Computed values

Y-doped wurtzite AlN with Y on 16.7% of cation sites, (0001) thin film under -2% biaxial strain, one quasirandom Al₄₀Y₈N₄₈ supercell
functional: r2SCAN
remark: the same calculation in r2SCAN+rVV10 missed its lab check
electromechanical coupling kt²: 5.3 %

wurtzite-structure GaN containing 4.17 at.% lithium and 8.33 at.% titanium relative to total cations, σ = 0, single SQS configuration, Ga₄₂Ti₄Li₂N₄₈
functional: HSE06
remark: not checked against measurements
electromechanical coupling kt²: 1.7 %

Gd-doped wurtzite GaN with Gd on 16.7% of cation sites, (0001) thin film under +1% biaxial strain, one quasirandom Ga₄₀Gd₈N₄₈ supercell
functional: r2SCAN+rVV10
remark: not checked against measurements
electromechanical coupling kt²: 5.9 %

wurtzite AlN with Zn on 4.17% of the cation sites and Ta on 2.08% of the cation sites, stress-free, one quasi-random Al45Zn2TaN48 cell
functional: r2SCAN
remark: the same calculation in r2SCAN+rVV10 missed its lab check
electromechanical coupling kt²: 6.7 %

wurtzite ZnO with Mg on 16.7% of the cation sites, stress-free, one quasi-random Zn40Mg8O48 cell
functional: LDA
remark: not checked against measurements
electromechanical coupling kt²: 9.4 %

cation-deficient wurtzite ZnO with 2.08% of cation sites vacant to compensate La on 4.17% of cation sites, σ = 0, single SQS configuration, Zn₄₅La₂O₄₈
functional: LDA
remark: not checked against measurements
electromechanical coupling kt²: 9.8 %

Sc-doped wurtzite GaN with Sc on 33.3% of cation sites, (0001) thin film under -1% biaxial strain, one quasirandom Ga₃₂Sc₁₆N₄₈ supercell
functional: PBEsol
remark: not checked against measurements
electromechanical coupling kt²: 6.0 %

Lu-doped wurtzite GaN with Lu on 8.33% of cation sites, (0001) thin film under -1% biaxial strain, one quasirandom Ga₄₄Lu₄N₄₈ supercell
functional: r2SCAN+rVV10
remark: not checked against measurements
electromechanical coupling kt²: 2.0 %

La-doped wurtzite AlN with La on 16.7% of cation sites, (0001) thin film under +2% biaxial strain, one quasirandom Al₄₀La₈N₄₈ supercell
functional: PBEsol
remark: the same calculation in r2SCAN+rVV10 missed its lab check
electromechanical coupling kt²: 8.0 %

wurtzite-structure GaN containing 4.17 at.% lithium and 4.17 at.% phosphorus relative to total cations, σ = 0, single SQS configuration, Ga₄₄Li₂P₂N₄₈
functional: LDA
remark: not checked against measurements
electromechanical coupling kt²: 1.6 %

Ca-doped wurtzite ZnO with Ca on 16.7% of cation sites, σ = 0, single SQS configuration, Zn₄₀Ca₈O₄₈
functional: LDA
remark: not checked against measurements
electromechanical coupling kt²: 14.3 %

wurtzite AlN with Mg on 12.5% of the cation sites and Hf on 12.5% of the cation sites, with the dopants filling adjacent basal planes in turn, stress-free, Al36Mg6Hf6N48 cell
functional: r2SCAN
remark: the same calculation in r2SCAN+rVV10 missed its lab check
electromechanical coupling kt²: 5.5 %

Mg-doped wurtzite ZnO with Mg on 33.3% of cation sites, σ = 0, single SQS configuration, Zn₃₂Mg₁₆O₄₈
functional: r2SCAN+rVV10
remark: not checked against measurements
electromechanical coupling kt²: 12.8 %

hexagonal wurtzite AlN having Ca on 6.25% of its cation sites and compensating vacancies on 2.08% of its N sites, σ = 0, single SQS configuration, Al₄₅Ca₃N₄₇
functional: PBEsol
remark: the same calculation in r2SCAN+rVV10 missed its lab check
electromechanical coupling kt²: 17.2 %

wurtzite ZnO, (0001) film at +3% biaxial strain
functional: r2SCAN+rVV10
remark: not checked against measurements
electromechanical coupling kt²: 18.6 %

wurtzite AlN with Lu on 8.33% of the cation sites, (0001) film at +1% biaxial strain, one quasi-random Al44Lu4N48 cell
functional: r2SCAN
remark: the same calculation in r2SCAN+rVV10 missed its lab check
electromechanical coupling kt²: 11.2 %